At the LDA level, the (010) surface plane of CdHg₂Se₃ (cadmium mercury selenide) in Cc, No. 9 (film thickness 6.5 Å) shows a calculated direct gap E_g,dir of 1.034 eV.
At the Stillinger-Weber (force field) level, CdHgSSe in Pmn2₁, No. 31 shows a lowest optical-branch frequency at the BZ center (negative for an imaginary mode) of 61.48 1/cm.
At the HISS level, intermetallic FeCoNi₃(001) surface in Cmcm, No. 63 (film thickness 3.5 Å) (remark: doubtful: the run may have ended in a false, metastable or unconverged electronic or spin state) shows a work function φ of 4.08 eV.
According to SG4, intermetallic Ta₂MoCo(110) surface in P4/mmm, No. 123 (film thickness 4.5 Å) has a density of electronic states g(E) within roughly 0.2 eV on either side of the Fermi level of 0.950 states/eV per atom.
According to r²SCAN, Nb₃Co₄Ge₄ (niobium cobalt germanide) in Immm, No. 71 has a calculated E_gap of 0.00 eV.
At the HSE06 level, a (010)-oriented film of Sr₂Ag₂Ge (strontium silver germanide) (ca. 12 Å thick, in the ordered crystal's own setting, outermost Ag sites occupied by Cd) shows a work function φ of 2.95 eV.
At the rVV10 level, P at the S position (PS) (site 5 of 6) in HfZrPtS₆ (hafnium zirconium platinum sulfide) in P3m1, No. 156 (substituted fraction x = 1/24) shows a net spin magnetic moment per cell of 0.996 μ_B and a largest single-site spin moment (m_max) of 0.234 μ_B.
According to vdW-DF-C09, intermetallic Ca₂LaCu₄Ga₂(001) surface in C2/m, No. 12 (film thickness 16.1 Å) has a work function φ of 1.89 eV.
According to r²SCAN, Co at the Hg position (CoHg) in montroydite (HgO) in Pnma, No. 62 (substituted fraction x = 1/16) (remark: doubtful: it includes the strain energy of another functional's geometry) has a substitution energy of -0.58 eV.
According to PBEsol, BaAg4Zn4 in I4/m has a density of electronic states g(E) within roughly 0.2 eV on either side of the Fermi level of 0.395 states/eV per atom.
According to r²SCAN, K2PdF3Br in Amm2 (remark: doubtful) has an electron effective mass m* of 1.26 m₀.
At the HSE06 level, the (001) surface of Sr2SnS3 in C2/c (15.9 Å film) shows a calculated E_gap of 2.57 eV.